First-principles data

Q: What does r2SCAN+D3(BJ) give for Zr2SnPtS8 (C2/m)?
A: The a-axis lattice constant is 11.63 Å, the unit-cell parameter b is 7.248 Å, the lattice constant c is 8.392 Å, the density is 4.762 g/cm3, the mean nearest-neighbor separation is 2.469 Å and the conventional unit cell angle β is 132.1 degrees.

Task: estimate the GGA-PBEsol result for SiGe (Pm).
Answer: a-axis lattice constant 6.797 Å, unit-cell parameter b 3.934 Å and lattice constant c 6.799 Å

Task: estimate the PBE+D3(BJ) result for an arsenic substitutional on selenium (As_Se) (next to 3 Mo) in MoWS2Se2 (P3m1) (1/8 substitution).
Answer: a-axis lattice constant 3.224 Å, lattice constant c 12.27 Å, average distance from the dopant site to its 3 nearest neighbors 2.552 Å and volume change per atom -0.817 %

Task: estimate the r²SCAN result for a carbon substitutional on oxygen (C_O) in ferroelectric NaNO2 (1/16 substitution).
Answer: a-axis lattice constant 3.487 Å, unit-cell parameter b 5.419 Å, lattice constant c 5.521 Å, avg. dopant–NN distance 1.179 Å and volume change per atom 1.812 %